Relaxed structures from a DFT study of Ge on Y's site next to N on O's site in Y2O3 (Ia-3)

They can include metastable forms and reference structures, such as a clean host or a free molecule. Learned potentials proposed many of the starting structures, and made any amorphous part.

A periodic cell (GeNO95Y63, charge -2), relaxed in DD-r2SCAN (26.7% exact exchange):
160
Lattice="0 -10.5661 -10.5661 10.5661 0 10.5661 -10.5661 -10.5661 0" pbc="T T T"
O -1.695 -11.814 -9.377
O -4.158 -14.235 -9.286
O -6.559 -16.984 -8.951
Y -7.936 -18.501 -7.919
Y -4.941 -15.844 -7.917
Y -2.649 -13.194 -7.91
Y -0.347 -10.559 -7.945
O -6.56 -14.69 -6.885
O -4.033 -11.708 -6.862
O 1.24 -9.383 -6.871
O -4.118 -17.454 -6.552
O -6.461 -19.508 -6.542
O -1.164 -12.152 -6.537
O -8.98 -17.107 -6.434
O -3.7 -14.584 -6.417
O -1.628 -9.272 -6.421
Y -5.29 -13.207 -5.62
Y -0.007 -7.923 -5.615
Y -2.621 -16.195 -5.297
Y -7.93 -15.511 -5.283
Y -2.639 -10.902 -5.278
Y 2.632 -10.265 -5.321
Y 0.014 -13.216 -4.954
Y -5.286 -18.501 -4.948
O -3.675 -19.865 -4.13
O -6.883 -17.127 -4.141
O -1.597 -14.588 -4.124
O 1.576 -11.83 -4.091
O -3.68 -9.286 -4.118
O -1.142 -17.455 -4.022
O -6.436 -14.269 -4.028
O -4.127 -12.17 -4.019
O 1.136 -8.973 -4.012
O -1.162 -6.871 -3.996
O -4.002 -17.014 -3.693
O -9.308 -14.708 -3.691
O -1.282 -11.717 -3.672
O 4.016 -9.428 -3.697
O 1.271 -14.686 -3.626
Y -2.637 -13.213 -2.651
Y 2.64 -7.948 -2.662
Y -2.631 -18.495 -2.649
Y -5.62 -15.864 -2.649
Y -0.342 -15.85 -2.637
Y -7.924 -13.224 -2.638
Y 2.638 -13.2 -2.639
Y -4.937 -10.571 -2.645
Y 0.334 -10.572 -2.641
Y 5.624 -10.562 -2.646
Y -2.646 -7.912 -2.627
Y -0.346 -5.266 -2.604
O -6.541 -11.755 -1.686
O -1.26 -19.987 -1.605
O 1.265 -17.012 -1.596
O -3.992 -14.717 -1.622
O 4.014 -11.711 -1.591
O -1.282 -9.406 -1.599
O 1.262 -6.484 -1.641
O -1.153 -14.25 -1.263
O -9.401 -12.187 -1.33
O 1.151 -12.167 -1.25
O -4.139 -8.959 -1.262
O 6.444 -8.957 -1.275
O 4.141 -6.919 -1.3
O -1.196 -3.651 -1.264
O -1.596 -17.128 -1.157
O -6.865 -14.606 -1.177
O -3.659 -11.834 -1.181
O 6.872 -11.822 -1.156
O 1.603 -9.314 -1.162
O 3.673 -14.576 -1.133
O -1.606 -6.538 -1.134
Y -5.281 -13.202 -0.363
Y 0.011 -18.515 -0.343
Y 5.278 -13.202 -0.339
Y 0.007 -7.933 -0.346
Y 2.636 -16.195 0.007
Y -2.64 -15.51 -0.003
Y -7.897 -10.912 0.017
Y 2.637 -10.91 0.004
Y -2.661 -10.221 0.005
Y 7.917 -10.214 0.008
Y 2.616 -5.638 -0.024
Y -2.637 -4.908 0.025
Y -0.004 -13.208 0.348
Y 5.278 -7.92 0.338
Y 0.021 -2.595 0.346
Y -5.29 -7.916 0.361
O 1.283 -4.233 0.828
O -6.218 -11.96 1.116
O 3.692 -9.307 1.15
O 1.596 -14.581 1.161
O -1.603 -11.832 1.151
O -6.904 -9.238 1.156
O 6.885 -6.552 1.152
O -3.686 -6.53 1.163
O 1.144 -17.445 1.268
O -4.119 -14.258 1.257
O 4.118 -12.168 1.273
O -1.16 -8.975 1.261
O 9.381 -8.933 1.265
O 1.182 -6.983 1.269
O 1.123 -0.925 1.381
O -1.267 -14.693 1.599
O 1.264 -11.725 1.607
O -4 -9.373 1.605
O 6.539 -9.401 1.605
O 4.023 -6.439 1.594
O -1.337 -4.106 1.657
Y 0.338 -15.851 2.644
Y -2.653 -13.202 2.637
Y 2.637 -13.208 2.645
Y -5.62 -10.576 2.642
Y -0.346 -10.563 2.64
Y 4.939 -10.566 2.644
Y -2.628 -7.91 2.632
Y 2.651 -7.923 2.638
Y 7.916 -7.92 2.649
Y 5.625 -5.277 2.636
Y 0.371 -5.235 2.588
Ge 2.959 -2.612 2.894
O -3.981 -11.715 3.692
O 1.275 -9.426 3.678
O -1.251 -6.442 3.665
O 9.293 -6.43 3.688
O 4.068 -4.182 3.779
O 1.152 -14.247 4.014
O -1.145 -12.171 4.011
O 4.143 -8.975 4.022
O 6.434 -6.877 4.02
O 3.674 -11.836 4.124
O -1.594 -9.296 4.123
O 1.636 -6.579 4.122
O 6.921 -4.019 4.111
O 1.077 -3.805 4.104
N 3.63 -1.375 4.068
Y 0.018 -7.913 4.916
Y 5.291 -2.652 4.972
Y -2.633 -10.908 5.282
Y 2.645 -10.221 5.283
Y 7.925 -5.621 5.29
Y 2.614 -4.937 5.287
Y -0.003 -13.211 5.63
Y 5.279 -7.914 5.633
O 1.605 -11.841 6.413
O 1.165 -8.962 6.538
O 3.681 -6.55 6.455
O 8.958 -4.012 6.451
O 4.131 -3.677 6.595
O 6.452 -1.587 6.564
O -1.26 -11.723 6.882
O 4.021 -9.402 6.882
O 6.546 -6.429 6.894
Y 0.364 -10.575 7.921
Y 2.643 -7.925 7.926
Y 4.93 -5.276 7.937
Y 7.923 -2.631 7.936
O 6.539 -4.116 8.974
O 4.121 -6.878 9.309
O 1.618 -9.296 9.382

A periodic cell (GeNO95Y63, charge +1, net moment 1 μB), relaxed in r2SCAN:
160
Lattice="0 -10.6089 -10.6089 10.6089 0 10.6089 -10.6089 -10.6089 0" pbc="T T T"
O -1.584 -11.881 -9.448
O -4.139 -14.312 -9.339
O -6.585 -17.047 -8.983
Y -7.973 -18.604 -8.042
Y -4.968 -15.903 -7.96
Y -2.647 -13.26 -7.958
Y -0.331 -10.609 -7.956
O -6.58 -14.744 -6.908
O -4.028 -11.769 -6.914
O 1.312 -9.456 -6.902
N -6.113 -20.025 -6.845
O -4.189 -17.533 -6.577
O -1.152 -12.216 -6.581
O -8.972 -17.203 -6.479
O -3.695 -14.641 -6.464
O -1.588 -9.338 -6.465
Y -5.308 -13.258 -5.649
Y 0.017 -7.955 -5.648
Y -2.66 -16.255 -5.301
Y -7.952 -15.572 -5.306
Y -2.653 -10.949 -5.307
Y 2.624 -10.33 -5.286
Y -0.01 -13.261 -4.957
Y -5.26 -18.59 -4.944
O -6.9 -17.209 -4.165
O -1.613 -14.646 -4.153
O -3.678 -19.944 -4.122
O 1.584 -11.88 -4.13
O -3.698 -9.336 -4.136
O -1.168 -17.521 -4.034
O -6.464 -14.306 -4.018
O -4.153 -12.212 -4.028
O 1.154 -9.011 -4.021
O -1.154 -6.914 -4.029
O 4.032 -9.453 -3.763
O -4.039 -17.087 -3.696
O 1.271 -14.755 -3.703
O -9.329 -14.747 -3.689
O -1.281 -11.772 -3.697
Y -0.343 -15.918 -2.655
Y -2.653 -13.266 -2.666
Y -4.964 -10.606 -2.651
Y 5.646 -10.616 -2.654
Y -2.651 -7.953 -2.651
Y 2.647 -7.958 -2.657
Y -2.648 -18.568 -2.635
Y -5.655 -15.91 -2.647
Y -7.956 -13.251 -2.634
Y 2.647 -13.268 -2.645
Y 0.332 -10.609 -2.639
Y -0.339 -5.303 -2.649
O -1.286 -20.062 -1.605
O 1.273 -17.073 -1.607
O -4.046 -14.732 -1.594
O 4.025 -11.761 -1.618
O -1.285 -9.461 -1.593
O 1.277 -6.469 -1.605
O -6.565 -11.765 -1.534
O -1.165 -14.311 -1.28
O -9.445 -12.205 -1.273
O 1.156 -12.222 -1.272
O -4.139 -9.011 -1.25
O 6.45 -9.007 -1.275
O 4.141 -6.909 -1.277
O -1.154 -3.693 -1.268
O -1.609 -17.188 -1.158
O 3.695 -14.633 -1.159
O -3.685 -11.893 -1.172
O 6.909 -11.884 -1.171
O 1.602 -9.333 -1.154
O -1.605 -6.581 -1.158
O -6.894 -14.612 -1.119
Y -0.002 -18.572 -0.351
Y 5.305 -13.263 -0.344
Y -5.261 -13.238 -0.329
Y -0.01 -7.955 -0.334
Y 2.65 -16.254 -0.002
Y -2.655 -15.58 -0.007
Y 2.648 -10.955 0.004
Y -7.943 -10.869 0.007
Y -2.662 -10.288 -0.019
Y 7.956 -10.27 0.004
Y 2.657 -5.644 0.009
Y -2.646 -4.967 0.006
Y 0.001 -13.268 0.338
Y 5.301 -7.962 0.347
Y -5.355 -7.944 0.314
Y 0.026 -2.645 0.345
O -7.072 -9.125 0.926
O -1.62 -11.892 1.15
O 1.601 -14.642 1.158
O 3.689 -9.336 1.163
O -3.696 -6.621 1.17
O 6.913 -6.581 1.16
O 1.65 -4.004 1.184
O 1.152 -17.529 1.275
O -4.167 -14.309 1.277
O 4.142 -12.219 1.272
O -1.237 -9.006 1.28
O 9.458 -9.005 1.277
O 1.146 -6.905 1.278
O -6.171 -11.84 1.501
O -1.287 -14.76 1.607
O 1.259 -11.768 1.611
O 6.581 -9.45 1.611
O 4.027 -6.47 1.613
O -1.262 -4.143 1.607
O 1.332 -1.144 1.608
O -4.193 -9.622 1.671
Y -2.649 -13.292 2.622
Ge -5.338 -10.678 2.635
Y -0.367 -10.613 2.649
Y 0.352 -15.921 2.657
Y 2.649 -13.259 2.653
Y 4.957 -10.609 2.654
Y -2.679 -7.955 2.685
Y 2.645 -7.959 2.654
Y 7.965 -7.96 2.653
Y 0.35 -5.291 2.651
Y 5.646 -5.318 2.657
Y 2.664 -2.603 2.718
O -4.148 -11.702 3.554
O 1.254 -9.451 3.687
O -1.305 -6.475 3.679
O 9.343 -6.464 3.7
O 4.03 -4.146 3.685
O 1.151 -14.304 4.032
O -1.222 -12.217 4.026
O 4.137 -8.996 4.032
O 6.47 -6.91 4.034
O 1.181 -3.661 4.024
O 3.693 -11.88 4.144
O -1.631 -9.339 4.148
O 1.589 -6.569 4.147
O 6.919 -4.004 4.144
O 3.645 -1.351 4.279
Y -0.007 -7.958 4.958
Y 5.275 -2.668 4.977
Y -2.665 -10.942 5.313
Y 2.646 -10.262 5.301
Y 7.965 -5.647 5.306
Y 2.65 -4.964 5.305
Y -0.003 -13.261 5.647
Y 5.305 -7.958 5.649
O 1.608 -11.884 6.466
O 3.696 -6.581 6.456
O 9.006 -4.028 6.467
O 6.471 -1.601 6.544
O 1.156 -8.994 6.567
O 4.142 -3.702 6.58
O -1.29 -11.755 6.892
O 4.026 -9.459 6.921
O 6.584 -6.464 6.913
Y 0.338 -10.609 7.95
Y 2.647 -7.955 7.953
Y 4.968 -5.301 7.952
Y 7.963 -2.656 7.958
O 6.586 -4.145 9.001
O 4.15 -6.888 9.318
O 1.573 -9.345 9.41

A periodic cell (GeNO95Y63), relaxed in r2SCAN:
160
Lattice="0 -10.6089 -10.6089 10.6089 0 10.6089 -10.6089 -10.6089 0" pbc="T T T"
O -1.586 -11.881 -9.452
O -4.134 -14.304 -9.337
O -6.569 -17.023 -8.993
Y -7.898 -18.631 -7.998
Y -4.958 -15.898 -7.956
Y -2.643 -13.254 -7.957
Y -0.328 -10.606 -7.955
O -6.577 -14.74 -6.904
O -4.03 -11.762 -6.913
O 1.294 -9.453 -6.916
N -6.215 -19.951 -6.8
O -4.141 -17.487 -6.57
O -1.152 -12.211 -6.58
O -8.972 -17.196 -6.477
O -3.689 -14.62 -6.457
O -1.597 -9.337 -6.465
Y 0.033 -7.963 -5.655
Y -5.307 -13.254 -5.646
Y -2.657 -16.25 -5.298
Y -7.953 -15.571 -5.306
Y -2.651 -10.948 -5.305
Y 2.697 -10.327 -5.35
Y -5.294 -18.629 -5.026
Y 0.008 -13.25 -4.956
O -6.897 -17.209 -4.181
O -3.688 -19.941 -4.137
O -1.606 -14.634 -4.142
O 1.567 -11.876 -4.1
O -3.7 -9.335 -4.134
O -1.162 -17.518 -4.032
O -6.464 -14.302 -4.015
O -4.157 -12.209 -4.023
O 1.167 -9.001 -4.033
O -1.153 -6.912 -4.034
O -4.032 -17.073 -3.698
O 1.274 -14.757 -3.701
O -9.331 -14.742 -3.688
O -1.289 -11.762 -3.694
O 4.034 -9.452 -3.722
Y -5.646 -15.918 -2.659
Y -0.343 -15.914 -2.653
Y -2.65 -13.259 -2.663
Y 2.648 -13.257 -2.658
Y 0.349 -10.604 -2.656
Y 5.641 -10.608 -2.655
Y -2.646 -7.954 -2.654
Y 2.657 -7.965 -2.675
Y -0.338 -5.304 -2.652
Y -2.662 -18.56 -2.649
Y -7.957 -13.25 -2.629
Y -4.964 -10.602 -2.645
O -1.293 -20.059 -1.611
O 1.272 -17.077 -1.612
O -4.051 -14.72 -1.587
O 4.028 -11.764 -1.61
O -1.285 -9.456 -1.594
O 1.277 -6.466 -1.607
O -6.567 -11.759 -1.523
O -1.167 -14.307 -1.272
O -9.447 -12.207 -1.273
O 1.159 -12.222 -1.261
O -4.14 -9.002 -1.255
O 6.454 -9.006 -1.275
O 4.147 -6.904 -1.282
O -1.154 -3.693 -1.271
O -1.613 -17.182 -1.158
O 3.694 -14.634 -1.154
O -3.689 -11.886 -1.164
O 6.911 -11.886 -1.168
O 1.607 -9.332 -1.156
O -1.604 -6.579 -1.16
O -6.894 -14.605 -1.115
Y 0.002 -18.567 -0.344
Y 5.301 -13.265 -0.345
Y -5.268 -13.225 -0.317
Y -0.006 -7.959 -0.341
Y 2.648 -16.261 0.008
Y -2.656 -15.573 -0.004
Y 2.646 -10.958 0.001
Y -7.943 -10.866 0.027
Y -2.669 -10.275 -0.009
Y 7.958 -10.269 -0.002
Y 2.658 -5.647 0.003
Y -2.644 -4.964 0.006
Y -0.003 -13.263 0.346
Y 5.301 -7.963 0.342
Y -5.351 -7.938 0.322
Y 0.028 -2.647 0.347
O -7.096 -9.09 0.881
O 1.598 -14.636 1.16
O -1.626 -11.883 1.153
O 3.692 -9.339 1.161
O -3.685 -6.61 1.17
O 6.915 -6.584 1.155
O 1.639 -4.019 1.173
O 1.151 -17.518 1.273
O -4.18 -14.305 1.278
O 4.141 -12.22 1.275
O -1.23 -9.001 1.281
O 9.453 -9.006 1.274
O 1.153 -6.916 1.273
O -1.3 -14.746 1.618
O -6.203 -11.784 1.564
O 1.257 -11.764 1.618
O 6.578 -9.452 1.608
O 4.031 -6.479 1.606
O -1.264 -4.143 1.608
O 1.322 -1.155 1.611
O -4.182 -9.602 1.668
Y -2.68 -13.266 2.622
Y 0.349 -5.299 2.648
Y 0.355 -15.931 2.653
Y 2.647 -13.261 2.654
Y -0.372 -10.609 2.652
Y 4.956 -10.609 2.652
Ge -5.394 -10.544 2.71
Y -2.687 -7.952 2.69
Y 2.647 -7.96 2.651
Y 7.967 -7.963 2.652
Y 5.65 -5.325 2.657
Y 2.67 -2.613 2.725
O -4.196 -11.658 3.589
O 1.255 -9.454 3.688
O -1.291 -6.479 3.681
O 9.341 -6.466 3.694
O 4.032 -4.191 3.674
O 1.151 -14.299 4.033
O -1.236 -12.215 4.024
O 4.138 -8.998 4.033
O 6.471 -6.917 4.035
O 1.159 -3.691 4.021
O 3.691 -11.878 4.144
O 1.596 -6.58 4.146
O 6.92 -4.005 4.135
O -1.631 -9.339 4.151
O 3.506 -1.536 4.403
Y -0.007 -7.957 4.958
Y 5.255 -2.674 4.98
Y -2.686 -10.941 5.31
Y 2.644 -10.262 5.303
Y 7.967 -5.647 5.3
Y 2.649 -4.965 5.303
Y -0.009 -13.258 5.644
Y 5.303 -7.957 5.652
O 1.605 -11.884 6.465
O 3.692 -6.591 6.457
O 9.005 -4.029 6.464
O 1.157 -8.998 6.567
O 4.149 -3.727 6.591
O 6.461 -1.606 6.552
O -1.295 -11.758 6.891
O 4.026 -9.464 6.921
O 6.585 -6.464 6.909
Y 0.333 -10.608 7.953
Y 2.646 -7.96 7.962
Y 4.965 -5.306 7.959
Y 7.957 -2.654 7.956
O 6.585 -4.148 9.003
O 4.149 -6.891 9.317
O 1.56 -9.351 9.408

A periodic cell (GeNO95Y63, charge -2), relaxed in r2SCAN:
160
Lattice="0 -10.6089 -10.6089 10.6089 0 10.6089 -10.6089 -10.6089 0" pbc="T T T"
O -1.696 -11.865 -9.418
O -4.176 -14.294 -9.323
O -6.587 -17.054 -8.99
Y -7.966 -18.576 -7.953
Y -4.961 -15.909 -7.95
Y -0.347 -10.605 -7.974
Y -2.657 -13.249 -7.943
O -6.587 -14.753 -6.913
O -4.047 -11.755 -6.89
O 1.25 -9.425 -6.901
O -6.481 -19.581 -6.573
O -4.136 -17.524 -6.581
O -1.169 -12.2 -6.564
O -9.013 -17.179 -6.46
O -3.713 -14.641 -6.443
O -1.632 -9.309 -6.444
Y -5.31 -13.261 -5.642
Y -0.005 -7.956 -5.638
Y -2.63 -16.26 -5.319
Y -7.961 -15.574 -5.304
Y -2.652 -10.944 -5.299
Y 2.646 -10.302 -5.339
Y -5.306 -18.573 -4.968
Y 0.007 -13.272 -4.97
O -3.689 -19.943 -4.151
O -6.91 -17.195 -4.159
O -1.613 -14.644 -4.136
O 1.582 -11.877 -4.114
O -3.699 -9.321 -4.137
O -1.144 -17.525 -4.038
O -6.461 -14.324 -4.04
O -4.15 -12.218 -4.03
O 1.139 -9.005 -4.025
O -1.164 -6.899 -4.012
O -4.015 -17.078 -3.707
O -9.342 -14.767 -3.704
O -1.295 -11.758 -3.682
O 4.032 -9.465 -3.711
O 1.276 -14.744 -3.635
Y -2.642 -18.569 -2.661
Y -5.642 -15.926 -2.658
Y -2.651 -13.264 -2.657
Y 2.648 -13.252 -2.653
Y -4.96 -10.612 -2.653
Y 0.336 -10.613 -2.653
Y 5.647 -10.607 -2.659
Y 2.652 -7.978 -2.671
Y -0.344 -15.912 -2.648
Y -7.956 -13.275 -2.647
Y -2.658 -7.944 -2.64
Y -0.347 -5.289 -2.618
O -6.57 -11.797 -1.674
O -1.268 -20.068 -1.613
O 1.271 -17.078 -1.602
O -4.012 -14.775 -1.623
O 4.029 -11.755 -1.597
O -1.288 -9.445 -1.607
O 1.27 -6.504 -1.646
O -1.158 -14.306 -1.269
O -9.443 -12.233 -1.333
O 1.153 -12.214 -1.258
O -4.156 -8.994 -1.27
O 6.469 -8.995 -1.283
O 4.162 -6.945 -1.307
O -1.197 -3.669 -1.273
O -1.604 -17.198 -1.16
O -6.894 -14.661 -1.177
O -3.683 -11.883 -1.173
O 6.903 -11.874 -1.16
O 1.61 -9.348 -1.165
O 3.687 -14.632 -1.138
O -1.613 -6.567 -1.139
Y -5.307 -13.259 -0.356
Y 0.009 -18.586 -0.345
Y 5.3 -13.256 -0.342
Y 0.007 -7.964 -0.348
Y 2.647 -16.259 0.005
Y -2.651 -15.573 -0.002
Y -7.94 -10.953 0.016
Y 2.65 -10.953 0.003
Y -2.667 -10.262 0.004
Y 7.95 -10.258 0.007
Y 2.628 -5.661 -0.02
Y -2.651 -4.931 0.021
Y -0.002 -13.261 0.347
Y 5.302 -7.953 0.337
Y 0.02 -2.612 0.347
Y -5.31 -7.948 0.358
O 1.309 -4.235 0.851
O 1.605 -14.638 1.164
O -6.295 -12.057 1.164
O -1.606 -11.882 1.152
O -6.927 -9.284 1.157
O 3.71 -9.344 1.151
O -3.701 -6.561 1.164
O 6.918 -6.583 1.153
O 1.148 -17.517 1.274
O -4.138 -14.313 1.265
O 4.138 -12.219 1.28
O -1.162 -9.01 1.267
O 9.426 -8.974 1.273
O 1.187 -7.012 1.271
O 1.143 -0.949 1.407
O -1.271 -14.756 1.604
O 1.273 -11.771 1.613
O -4.015 -9.418 1.606
O 6.57 -9.443 1.611
O 4.04 -6.466 1.598
O -1.343 -4.127 1.656
Y -2.66 -13.257 2.648
Y -0.345 -10.607 2.65
Y 2.663 -7.955 2.647
Y -2.64 -7.945 2.642
Y 0.366 -5.261 2.601
Y 0.34 -15.915 2.654
Y 2.649 -13.262 2.655
Y -5.641 -10.616 2.657
Y 4.961 -10.61 2.654
Y 7.951 -7.953 2.658
Y 5.648 -5.3 2.65
Ge 2.973 -2.562 2.864
O -3.993 -11.76 3.699
O 1.283 -9.468 3.691
O -1.261 -6.472 3.678
O 9.331 -6.456 3.701
O 4.097 -4.216 3.799
O 1.156 -14.305 4.029
O -1.145 -12.22 4.025
O 4.163 -9.013 4.036
O 6.461 -6.908 4.035
O 3.69 -11.887 4.144
O -1.601 -9.334 4.139
O 1.644 -6.614 4.138
O 6.958 -4.033 4.128
O 1.034 -3.849 4.135
N 3.658 -1.358 4.09
Y 0.018 -7.946 4.936
Y 5.307 -2.667 4.985
Y -2.644 -10.954 5.301
Y 2.656 -10.263 5.304
Y 7.959 -5.644 5.31
Y 2.62 -4.95 5.294
Y -0.001 -13.264 5.652
Y 5.298 -7.943 5.655
O 1.614 -11.89 6.44
O 3.691 -6.576 6.476
O 8.997 -4.027 6.474
O 1.166 -8.999 6.566
O 4.146 -3.687 6.621
O 6.476 -1.596 6.588
O -1.267 -11.768 6.909
O 4.033 -9.442 6.912
O 6.573 -6.451 6.92
Y 0.362 -10.616 7.952
Y 2.651 -7.954 7.955
Y 4.947 -5.295 7.964
Y 7.955 -2.644 7.965
O 6.566 -4.135 9.007
O 4.139 -6.907 9.343
O 1.62 -9.33 9.424
